Computed values

According to DD-PBE0 on HSE06 geometries, a Pd-on-Zr substitution in m-ZrO₂ (charge +2, spin 1, about C1 symmetry, nucleus: O with 3 Zr at 2.03 to 2.22 Å, 2.72 Å from the atom with the most spin) (remark: a lower, rearranged state exists) has an isotropic ¹⁷O hyperfine coupling a of -5.21 MHz, an axial ¹⁷O hyperfine coupling b (A∥ = a + 2b) of -5.26 MHz, a quadrupole coupling eQVzz/h of ¹⁷O of -1.47 MHz and a net spin on the atom (in its Voronoi cell) of 0.065 electrons.
According to HSE06 hybrid DFT, a Ta–Al defect pair (Ta_Hf–Al_Hf) in ordered Hf₀.₅Zr₀.₅O₂ in Pc (polar orthorhombic phase, Hf and Zr in alternate (001) planes, charge +1, spin 1/2, about C1 symmetry, nucleus: O with 2 Hf at 2.02 to 2.22 Å and 1 Zr at 2.15 Å, 2.68 Å from the atom with the most spin) has an isotropic ¹⁷O hyperfine coupling a of -11.3 MHz, an axial ¹⁷O hyperfine coupling b (A∥ = a + 2b) of -9.41 MHz, a quadrupole coupling eQVzz/h of ¹⁷O of 1.78 MHz, a field-gradient asymmetry η of 0.51, a net spin on the atom (in its Voronoi cell) of 0.053 electrons and a net s spin on the atom (in its PAW sphere) of 0.002 electrons.
At the r2SCAN on HSE06 geometries level, a S–Fe defect pair (S_O–Fe_Ga) in beta-Ga₂O₃ (charge +2, spin 5/2, on the O site with 3 Ga at a mean 1.91 Å and the Ga site with 6 O at a mean 2.00 Å, about C1 symmetry, nucleus: O with 3 Ga at 1.88 to 2.11 Å and 1 Fe at 1.95 Å, 1.95 Å from the atom with the most spin) (remark: in a test radical the isotropic part was over 25% off the all-electron value) shows an isotropic ¹⁷O hyperfine coupling a of -13.3 MHz and an axial ¹⁷O hyperfine coupling b (A∥ = a + 2b) of -3.67 MHz.
According to DD-PBE0 on HSE06 geometries, a Si–Mg defect pair (Si_Al–Mg_Al) in θ-Al₂O₃ (charge +1, spin 1/2, on the Al site with 4 O at a mean 1.77 Å and the Al site with 6 O at a mean 1.93 Å, about C1 symmetry, nucleus: O with 3 Al at 1.77 to 1.90 Å, 3.09 Å from the atom with the most spin) (remark: HSE06, which gave the structure, may spread the hole too far) has an isotropic ¹⁷O hyperfine coupling a of -2.98 MHz, an axial ¹⁷O hyperfine coupling b (A∥ = a + 2b) of -3.07 MHz, a quadrupole coupling eQVzz/h of ¹⁷O of 2.76 MHz and a net spin on the atom (in its Voronoi cell) of 0.015 electrons.
According to r2SCAN on HSE06 geometries, Zr on Si's site next to interstitial Cu in α-quartz SiO2 in P3221 (charge 0, spin 1/2, about C1 symmetry, nucleus: O with 1 Si at 1.59 Å and 1 Zr at 2.00 Å, 2.44 Å from the atom with the most spin) (remark: this charge is never the stable one; in a test radical the isotropic part was over 25% off the all-electron value) has an isotropic ¹⁷O hyperfine coupling a of -52.6 MHz and an axial ¹⁷O hyperfine coupling b (A∥ = a + 2b) of -16.1 MHz.
At the DD-PBE0 on HSE06 geometries level, a Sn–C defect pair (Sn_In–C_O) in cubic In₂O₃ (charge 0, spin 1/2, on the In site with 6 O at a mean 2.18 Å, about C1 symmetry, nucleus: O with 4 In at 2.16 to 2.21 Å, 2.91 Å from the atom with the most spin) shows an isotropic ¹⁷O hyperfine coupling a of -21.6 MHz, an axial ¹⁷O hyperfine coupling b (A∥ = a + 2b) of -6.93 MHz, a quadrupole coupling eQVzz/h of ¹⁷O of 1.10 MHz and a net spin on the atom (in its Voronoi cell) of 0.043 electrons.
According to r2SCAN on HSE06 geometries, Ba on Hf's site next to N on O's site in monoclinic HfO2 in P21/c (charge +2, spin 1/2, on the O site with 3 Hf at a mean 2.08 Å, about C1 symmetry, nucleus: O with 3 Hf at 2.06 to 2.10 Å, 2.53 Å from the atom with the most spin) (remark: in a test radical the isotropic part was over 25% off the all-electron value) has an isotropic ¹⁷O hyperfine coupling a of -7.36 MHz and an axial ¹⁷O hyperfine coupling b (A∥ = a + 2b) of -4.81 MHz.
According to DD-PBE0 on HSE06 geometries, a Ga–Ga defect pair (Ga_Mg–Ga_Mg) in MgO (charge +1, spin 1/2, about C2v symmetry, nucleus: O with 1 Ga at 2.03 Å and 5 Mg at 2.12 to 2.20 Å, 3.67 Å from the atom with the most spin, mean of 2 alike) (remark: this charge is never the stable one) has an isotropic ¹⁷O hyperfine coupling a of -7.86 MHz, an axial ¹⁷O hyperfine coupling b (A∥ = a + 2b) of -0.36 MHz, a quadrupole coupling eQVzz/h of ¹⁷O of -2.51 MHz and a net spin on the atom (in its Voronoi cell) of 0.002 electrons.
At the r2SCAN on HSE06 geometries level, Sb on Hf's site in HfSiO4 in I41/amd (charge -2, spin 1/2, about D2d symmetry, nucleus: O with 1 Si at 1.61 Å and 1 Hf at 2.03 Å, 2.64 Å from the atom with the most spin, mean of 4 alike) (remark: this charge is never the stable one; in a test radical the isotropic part was over 25% off the all-electron value) shows an isotropic ¹⁷O hyperfine coupling a of -95.8 MHz and an axial ¹⁷O hyperfine coupling b (A∥ = a + 2b) of -8.53 MHz.
At the r2SCAN on HSE06 geometries level, a vanadium-on-Ti substitution in rutile (TiO₂) (charge 0, spin 1/2, about C2v symmetry, nucleus: O with 1 V at 1.73 Å and 2 Ti at 2.11 to 2.12 Å, 1.73 Å from the atom with the most spin) (remark: its structure isn't quite that of the measured centre; in a test radical the isotropic part was over 25% off the all-electron value) shows an isotropic ¹⁷O hyperfine coupling a of 11.5 MHz and an axial ¹⁷O hyperfine coupling b (A∥ = a + 2b) of 2.53 MHz.
At the r2SCAN on HSE06 geometries level, Tc on Ti's site in tetragonal SrTiO3 in I4/mcm (charge -1, spin 1, about C2h symmetry, nucleus: O with 1 Ti at 1.93 Å, 1 Tc at 1.98 Å and 2 Sr at 2.68 to 2.69 Å, 1.98 Å from the atom with the most spin, mean of 2 alike) (remark: some of the distortion may be the host's own; in a test radical the isotropic part was over 25% off the all-electron value) shows an isotropic ¹⁷O hyperfine coupling a of -4.28 MHz and an axial ¹⁷O hyperfine coupling b (A∥ = a + 2b) of 3.21 MHz.
At the HSE06 hybrid DFT level, a F–F defect pair (F_O–F_O) in zircon (ZrSiO₄) (charge +1, spin 1/2, about C2 symmetry, nucleus: O with 1 Si at 1.64 Å and 2 Zr at 2.14 to 2.33 Å, 2.33 Å from the atom with the most spin, mean of 2 alike) (remark: this charge is never the stable one) shows an isotropic ¹⁷O hyperfine coupling a of 0.93 MHz, an axial ¹⁷O hyperfine coupling b (A∥ = a + 2b) of -1.02 MHz, a quadrupole coupling eQVzz/h of ¹⁷O of -3.11 MHz, a field-gradient asymmetry η of 0.82 and a net spin on the atom (in its Voronoi cell) of 0.014 electrons.
At the r2SCAN on HSE06 geometries level, an oxygen divacancy (v_O–v_O) in rutile GeO₂ in P4₂/mnm (charge +1, spin 1/2, about C2h symmetry, nucleus: O with 3 Ge at 1.87 to 1.92 Å, 4.45 Å from the atom with the most spin, mean of 2 alike) (remark: in a test radical the isotropic part was over 25% off the all-electron value) shows an isotropic ¹⁷O hyperfine coupling a of -3.49 MHz and an axial ¹⁷O hyperfine coupling b (A∥ = a + 2b) of -0.47 MHz.
At the DD-PBE0 on HSE06 geometries level, a Zr–Y defect pair (Zr_La–Y_La) in A-La₂O₃ (charge 0, spin 1/2, about Cs symmetry, nucleus: O with 1 Zr at 2.12 Å, 1 Y at 2.25 Å and 2 La at 2.43 Å, 2.12 Å from the atom with the most spin) (remark: this charge is never the stable one) shows an isotropic ¹⁷O hyperfine coupling a of -3.81 MHz, an axial ¹⁷O hyperfine coupling b (A∥ = a + 2b) of -4.55 MHz, a quadrupole coupling eQVzz/h of ¹⁷O of -0.53 MHz and a net spin on the atom (in its Voronoi cell) of 0.065 electrons.
According to PBEsol on HSE06 geometries, a Zr–Al defect pair (Zr_Y–Al_Y) in cubic Y₂O₃ (charge 0, spin 1/2, on the Y site with 6 O at a mean 2.28 Å and the Y site with 6 O at a mean 2.28 Å, about C1 symmetry, nucleus: O with 4 Y at 2.23 to 2.29 Å, 2.27 Å from the atom with the most spin) has an isotropic ¹⁷O hyperfine coupling a of -12.6 MHz, an axial ¹⁷O hyperfine coupling b (A∥ = a + 2b) of -2.84 MHz, a quadrupole coupling eQVzz/h of ¹⁷O of -0.79 MHz and a net spin on the atom (in its Voronoi cell) of 0.057 electrons.
At the HSE06 hybrid DFT level, an O–C defect pair (O_C–C_Si) in 3C-SiC in F-43m (3C polytype, charge +1, spin 1/2, about C3v symmetry, nucleus: O with 3 Si at 1.84 Å, part of the defect, 2.77 Å from the atom with the most spin) shows an isotropic ¹⁷O hyperfine coupling a of -44.4 MHz, an axial ¹⁷O hyperfine coupling b (A∥ = a + 2b) of -0.87 MHz, a quadrupole coupling eQVzz/h of ¹⁷O of 6.78 MHz, a field-gradient asymmetry η of 0.00, a net spin on the atom (in its Voronoi cell) of 0.015 electrons and a net s spin on the atom (in its PAW sphere) of 0.005 electrons.
According to PBEsol on HSE06 geometries, a vacancy–S defect pair (v_Zn–S_O) in ZnO (charge -1, spin 1/2, about Cs symmetry, nucleus: O with 3 Zn at 1.90 Å, 2.99 Å from the atom with the most spin) (remark: this charge is never the stable one) has an isotropic ¹⁷O hyperfine coupling a of -13.2 MHz, an axial ¹⁷O hyperfine coupling b (A∥ = a + 2b) of -16.1 MHz, a quadrupole coupling eQVzz/h of ¹⁷O of 2.78 MHz and a net spin on the atom (in its Voronoi cell) of 0.105 electrons.
According to PBEsol on HSE06 geometries, Bi on Si's site in Si2N2O in Cmc21 (charge -2, spin 1/2, about C1 symmetry, nucleus: O with 2 Si at 1.61 to 1.66 Å, 5.27 Å from the atom with the most spin) (remark: this charge is never the stable one) has an isotropic ¹⁷O hyperfine coupling a of -5.56 MHz, an axial ¹⁷O hyperfine coupling b (A∥ = a + 2b) of -1.21 MHz, a quadrupole coupling eQVzz/h of ¹⁷O of -4.61 MHz and a net spin on the atom (in its Voronoi cell) of 0.009 electrons.